Crystal; Symmetry; System; Method; Remark; Result
WTiO4; Pnc2; -; LDA; doubtful: it includes the strain energy of another functional's geometry; E_form -2.8 eV/atom
CaZrPd4P4; C2/m; +0.5% biaxial strain in the (100) plane; r²SCAN; -; "a 10.65 Å; b 4.027 Å; cell parameter along the c axis 8.127 Å; mass density 7.012 g/cm3; average nearest-neighbor distance 2.435 Å; shortest Ca–X distance (X in the first shell) 3.099 Å"
CoFe; Pm-3m; ε_[111] = +1%, uniaxial; PET-OMat-S (machine-learned potential); -; "energy relative to the unstrained structure 1.042 meV per atom; uniaxial stress (tension positive) 2.872 GPa"
YLuO3; R-3c; -; LDA; -; electron effective mass 0.48 m0